When an O atom (neighbours Ga at 1.91 Å (which has 5 O), In at 2.11 Å (5 O), In at 2.15 Å (6 O); 2.41 Å from the defect) at an O vacancy (charge 0; the missing O was bonded to 1 In and 3 Ga; nearest metals Ga at 1.8 Å, Ga at 2.3 Å, Ga at 2.3 Å, In at 2.4 Å and Ga at 3.6 Å) in InGaZnO4 with an amorphous structure (broadening = 1 eV, energy calibrated to expt. ZnO peak) is calculated with r2SCAN with half a core hole (remark: not checked against measurements; a learned potential made the glass; it may ionize in a larger cell), the X-ray absorption cross-section σ at O K-edge peak 1 of 5 is 0.91 Mb, the peak absorption cross section at the oxygen K edge (2nd peak out of 5) is 0.87 Mb, the σ_peak (O K-edge XAS, peak 3 of 5) is 0.93 Mb, the O K-edge XAS intensity at the top of peak 4 of 5 (as a cross section) is 0.70 Mb and the O K-edge XAS intensity at the top of peak 5 of 5 (as a cross section) is 0.42 Mb.